Computed values

CsV3O6(SeO3)(TeO3) [#173]
functional: DFT-r2SCAN
ion-clamped dielectric constant: 4.41
lowest zone-center optical phonon frequency: 51 cm^-1
highest phonon frequency at Γ with the non-analytical term correction: 971 cm^-1
average polar-mode frequency ⟨ω⟩: 149 cm^-1

Rb2UZrO6 [#225]
functional: DFT (LDA)
ion-clamped dielectric constant: 5.22
lowest zone-center optical phonon frequency: 118 cm^-1
highest phonon frequency at Γ with the non-analytical term correction: 821 cm^-1
average polar-mode frequency ⟨ω⟩: 244 cm^-1

SrZnOSe [#186]
functional: DFT-r2SCAN
ion-clamped dielectric constant: 4.79
lowest zone-center optical phonon frequency: 54 cm^-1
highest phonon frequency at Γ with the non-analytical term correction: 604 cm^-1
average polar-mode frequency ⟨ω⟩: 166 cm^-1

Na4SiO4 [P-1]
functional: DFT-r2SCAN
ion-clamped dielectric constant: 2.39
lowest optical phonon frequency: 85 cm^-1
highest phonon frequency at Γ with the non-analytical term correction: 976 cm^-1
1/ε_∞ − 1/ε_0: 0.258

monoclinic AlNbO4
functional: DFT-r2SCAN
ion-clamped dielectric constant: 3.90
lowest optical phonon frequency: 125 cm^-1
highest phonon frequency at Γ with the non-analytical term correction: 1041 cm^-1
1/ε_∞ − 1/ε_0: 0.176

Li2BeSiO4 [I-4]
functional: DFT-r2SCAN
ion-clamped dielectric constant: 2.68
lowest optical phonon frequency: 321 cm^-1
highest phonon frequency at Γ with the non-analytical term correction: 1053 cm^-1
1/ε_∞ − 1/ε_0: 0.211

ZrAuTl [#216]
functional: DFT-r2SCAN
ion-clamped dielectric constant: 23.01
lowest zone-center optical phonon frequency: 126 cm^-1
highest phonon frequency: 173 cm^-1

KScTe2 [#166]
functional: DFT-r2SCAN
ion-clamped dielectric constant: 7.02
lowest optical phonon frequency: 93 cm^-1
highest phonon frequency at Γ with the non-analytical term correction: 248 cm^-1
largest principal refractive index: 2.83
largest principal component of the Born dynamical charge on scandium: 4.52 e

FrLaO2 [#194]
functional: DFT-r2SCAN
ion-clamped dielectric constant: 4.04
lowest optical phonon frequency: 31 cm^-1
highest phonon frequency: 432 cm^-1

ZrAuIn [#216]
functional: DFT-r2SCAN
ion-clamped dielectric constant: 20.73
lowest zone-center optical phonon frequency: 154 cm^-1
highest phonon frequency: 185 cm^-1

KNaTeS2 [#36]
functional: DFT-r2SCAN
ion-clamped dielectric constant: 6.53

PdHfTe2 [P3m1]
functional: DFT-r2SCAN
ion-clamped dielectric constant: 11.08